DFT results

DFT-LDA predicts that orthorhombic AgRbH2Br4 (I222) has a theoretical lowest direct band-gap energy E_dir of 2.798 eV.

r2SCAN meta-GGA gives a (1 0 0)-oriented orthorhombic ZnSc2 surface (Pnma) (12.3 Å thick film) an electronic DOS in a window of about ±0.2 eV centered on the Fermi energy of 0.745 states/eV per atom.